Simulation summary

We ran LDA on the (110) surface of Rb<sub>2</sub>RhCo<sub>2</sub>S<sub>4</sub> (rubidium rhodium cobalt sulfide) [Fmmm] (film thickness 4.9 Å) (remark: doubtful: it includes the strain energy of another functional's geometry) and found that its surface energy γ is 1.0 J/m².
We ran SevenNet-0+D3(BJ) (machine-learned potential) on a sheet of AlB3N2P2 [Cm] (2 layers) and found that its cleavage energy is 0.7 J/m².